First-principles data

- simple cubic Ge [Pm-3m], (111) surface, 4.6 Å film: SevenNet-0 (machine-learned potential) γ_surf 0.46 J m⁻²; vs lab value: Ge (Fd-3m): surface energy 1.06 J/m² ((111) face)